First-principles data

When the band of the O-H stretch of hydrogen-bonded OH bonded to Hf and Si (one mode per cell) at the reacting site after the step O-H* + HfI4 → O-HfI3* + HI on α-cristobalite SiO2(101) with 4.9 single silanols per nm² (1.6 nm² cell) is calculated with GGA-PBEsol (remark: not checked against measurements; the product may have lower forms; rough, from few k-points), the infrared intensity (per cell, summed over both in-plane directions) is 910 km/mol.